Calculated properties

crystal & symmetry & system & functional & result \\
\hline
B2 FeSi & - & -1% biaxial strain in the (111) plane & r2SCAN & density of states within about 0.2 eV of the Fermi energy 0.274 states/eV per atom; strain energy 2.749 meV/atom; average in-plane stress (tensile positive) -4.486 GPa \\
IrCu2Zn & I4/mmm & - & r2SCAN & density of states within about 0.2 eV of the Fermi energy 0.555 states/eV per atom; average Fermi velocity 4.335 10⁵ m/s; free-carrier plasma energy averaged over all directions 5.024 eV; ab-plane unscreened plasma frequency 5.068 eV; c-axis Drude plasma frequency 4.934 eV; orientation-averaged ρλ product 10.40 10⁻¹⁶ Ω m² \\
SrAlF6 & Fm-3m & on the lattice of CaAlF6 & TPSS & density of states within about 0.2 eV of the Fermi energy 1.524 states/eV per atom \\
Ru2Ge & Fm-3m & - & HSEsol & density of states within about 0.2 eV of the Fermi energy 0.886 states/eV per atom; average Fermi velocity 6.760 10⁵ m/s \\
AlBAsSb & Pmm2 & +3% uniaxial strain along [001] & BEEF-vdW & density of states within about 0.2 eV of the Fermi energy 0.080 states/eV per atom; strain energy 6.904 meV/atom; σ_uniaxial (tensile > 0) 3.494 GPa \\
MgCu2PbTe4 & I-42m & - & r2SCAN+rVV10 & density of states within about 0.2 eV of the Fermi energy 0.183 states/eV per atom \\
BaPdGe3 & I4mm & at 0.5 GPa & HSE06 & density of states within about 0.2 eV of the Fermi energy 0.318 states/eV per atom \\
WFe2Ni & I4/mmm & - & r2SCAN+SOC & density of states within about 0.2 eV of the Fermi energy 0.772 states/eV per atom; maximum site-projected spin moment 2.240 Bohr magnetons; maximum absolute site-resolved orbital moment m_orb 0.050 Bohr magnetons \\